DFT results

- amorphous SiO2 on amorphous InGaZnO4 (model 2), O atom (bonded to 1 O at 1.44 Å, 1 Ga at 1.92 Å and 1 In at 2.34 Å; 3.2 Å from the defect's centre; 2.3 Å into the amorphous InGaZnO4 from the interface) at a Ga vacancy with added H (charge 0; 1.3 Å into the amorphous InGaZnO4 from the interface) in a stack: PBEsol ΔSCF on HSE06 geometries (remark: atoms' shifts narrowly missed their lab check; one small model of the interface; includes a wider rearrangement of the stack; atoms move off their sites) core-level O 1s binding-energy shift (relative to the mean line inside the amorphous InGaZnO4 without the defect) 1.48 eV, initial-state part of the O 1s shift (relative to the mean line inside the amorphous InGaZnO4 without the defect) 1.06 eV, final-state (screening) part of the O 1s shift (relative to the mean line inside the amorphous InGaZnO4 without the defect) 0.42 eV
- SiO<sub>2</sub> model cluster Si(OH)F<sub>2</sub>-OSiH<sub>3</sub> at the third transition state of its silicon–oxygen bond cleavage by HF in aqueous medium, no further explicit waters, etchant at 1 mol/L, associative path; at this point: Si-O breaks: B3LYP-D4/C-PCM Si-O distance (bond to the leaving group) 2.445 Å, magnitude of the imaginary frequency 54 cm-1
- Me-amd release from adsorbed SiI<sub>3</sub>N(C(CH<sub>3</sub>)(NCH<sub>3</sub>))(CH<sub>3</sub>) to give adsorbed Me-amd and adsorbed SiI<sub>3</sub> on Ni/Si-terminated NiSi(010) (axes b < a < c), Me-amd: N,N'-dimethylacetamidinate: optB88-vdW//rev-vdW-DF2 (remark: the same calculation in rev-vdW-DF2 missed its lab check; a lower, chelated state may have been missed; the path may rise further; only an estimate, as no saddle converged; further bonds break past the saddle) activation barrier from the adsorbed reactant 0.40 eV
- indium aluminum phosphide (InAlP<sub>2</sub>) (space group P-4m2), Hf-for-In substitution, with the pure elements as reservoirs: rev-vdW-DF2 with HSE06 band edges (remark: not checked against measurements) formation energy with Fermi level in mid gap -0.11 eV, most stable charge with Fermi level in mid gap 1 e